1. LaThN$_2$I [P2$_1$/m], at 2 GPa: MACE-MPA-0 (machine-learned potential) (remark: without LO-TO splitting) highest optical phonon frequency at Γ 563 1/cm
2. LuYO3 [P21/m]: r2SCAN+D3(BJ) theoretical bandgap energy 2.62 eV